NO adsorbed on the bare (111) facet of Pd, molecular adsorbate, areal density 0.95 nm⁻² by r²SCAN+rVV10 → d_min(N_ads-Pd_surf) 2.00 Å, largest change in N–O bond distance upon adsorption 0.044 Å
amorphous Ga-Zn oxide (Ga:Zn = 2:1), O atom (bonded to 1 Ga and 2 Zn; 2.75 Å from the defect) at interstitial H (charge -1; as H on metal; nearest metals Ga at 1.6 Å, Ga at 2.7 Å, Zn at 3.0 Å, Zn at 3.0 Å and Ga at 3.1 Å) by r²SCAN (remark: not checked against measurements; a learned potential made the glass; usually not the lowest form at this charge; without the cell's charged background, about 0.2 eV higher per unit of positive charge; with the core hole its sign may differ) → initial-state ΔBE(O 1s) vs. the O mean in the defect-free film -0.32 eV, initial-state chemical shift of the O 1s XPS binding energy from the same atom's defect-free value -0.15 eV
clean Nb(110), ordered monolayer of the carboxylic acid C13H26O2 (R-COOH → RCOO* + ½ H2, R = dodecyl), 4.34 molecules/nm², 1 per cell by rev-vdW-DF2 (remark: a carboxylate has bent over, and binds through its carbon too) → tail gauche bond count 0 per cell, average number of molecule–surface bonds 9 per molecule, mean bond length between adsorbate O and surface Nb 2.31 Å, mean bond length between adsorbate C and surface Nb 2.50 Å
clean Ag(111), reaction NH3 → NH2* + H* (dissociative adsorption), 1.15 nm² slab cell by r²SCAN+rVV10 (remark: this method missed its lab check on barriers) → activation energy with respect to the adsorbed reactant 2.19 eV, energy of the transition state above the separated reactants 1.60 eV, barrier for the reverse reaction 0.82 eV
amorphous In-Ga-Zn oxide (In:Ga:Zn = 4:1:1), In atom (bonded to 6 O at 2.07 to 2.32 Å), defect-free, quenched sample 7 by r²SCAN (remark: such values missed their lab check, which had only other elements; a learned potential made the glass) → C_Q (e²qQ/h) of ¹¹⁵In 132 MHz, EFG asymmetry parameter η 0.26
ZnInGaO₄ (R3m), substitutional Na impurity at the In site, ordered structure, neutral charge state by PBEsol → on-site force constant of Na along the softest direction 3.0 eV/Å², intermediate principal on-site spring constant k_mid of sodium 7.4 eV/Å², on-site spring constant k_max of sodium in the direction of greatest stiffness 8.2 eV/Å²
AlH3(N(CH3)3) adsorbed on Al-terminated RuAl(100) precovered with 2.5 (EtCp) per nm², simulation cell of 1.61 nm² in the surface plane by rev-vdW-DF2 (remark: the layer rearranges into a higher form than its reference, and a lower one may exist; the search may have missed a lower arrangement of the layer) → nearest-neighbor distance from adsorbate Al to surface Al 2.58 Å, d_min(Al–Ru), adsorbate Al to surface Ru 2.72 Å, d_min(H–Al), adsorbate H to surface Al 1.77 Å, length of the Al–N bond in the adsorbed state 2.33 Å, length of the C–N bond in the adsorbed state 1.48 Å, longest Al–H bond in the adsorbed species 1.78 Å
Ta₂C (P3̄m1), substitutional Fe impurity at the C site by PBEsol on r²SCAN geometries (remark: not checked against measurements) → heat of solution of iron (references: bulk Fe, diamond-phase carbon) 6.34 eV